We ran DFT (r2SCAN) on the (001) face of rock-salt titanium mononitride (space group Fm-3m, cubic) (6.3 Å thick film) and found that its surface energy is 1.48 J/m².
When the (11-20) face of Pb2STe (space group R-3m, rhombohedral) (8.9 Å thick film) is calculated with LAK (remark: doubtful: it includes the strain energy of another functional's geometry), the surface energy is 0.19 J/m².
We ran PET-OMat-S (machine-learned potential) on the (110) face of TiGeSi (space group C2/c, monoclinic) (7.6 Å thick film) and found that its surface energy is 1.76 J/m².
When the (110) face of CuPN2 (space group I-42d, tetragonal) (4.6 Å thick film) is calculated with PET-OMAD-S (machine-learned potential), the surface energy is 1.61 J/m².
We ran PET-OMat-S (machine-learned potential) on the (100) face of Ta2NbC3 (space group C2/m, monoclinic) (20.0 Å thick film) and found that its surface energy is 1.20 J/m².
We ran DFT-PBEsol on the (110) face of L10 AuCu (12.0 Å thick film) and found that its surface energy is 1.40 J/m².
We ran revTPSS on the (001) face of Ba2ZnO3 (space group C2/c, monoclinic) (18.7 Å thick film) (remark: doubtful: it includes the strain energy of another functional's geometry) and found that its surface energy is 0.74 J/m².
In the lab, SiO2 (amorphous) shows a mean surface energy of 0.259 J/m² (296 K, surface in air, HF solution calorimetry). When the (010) face of silicon dioxide (SiO2) (space group Cc, monoclinic) (4.4 Å thick film) is calculated with non-SCC DFTB (tight binding), the surface energy is 0.70 J/m².